According to HSE06, n = 3 Ruddlesden-Popper Ca4Ti3O10 has a calculated VBM–CBM gap of 4.03 eV.